{"compound": "indium gallium nitride (InGa2N3)", "space_group": "I-4m2", "system": "+2% [001] uniaxial strain", "method": "r2SCAN", "volume [Å³/atom]": 12.8}
{"compound": "SnHg2Se2Te", "space_group": "P3m1", "method": "LDA", "volume [Å³/atom]": 24.6}